Calculated properties

At the BLYP level, HfZrV2Ge2 in I4mm (remark: doubtful: it includes the strain energy of another functional's geometry) shows a ΔHf of -0.49 eV/atom.
At the PET-MAD-S 1.6 (machine-learned potential) level, TaRu3In2 in P4/mmm, No. 123 shows a ΔHf of -0.28 eV/atom.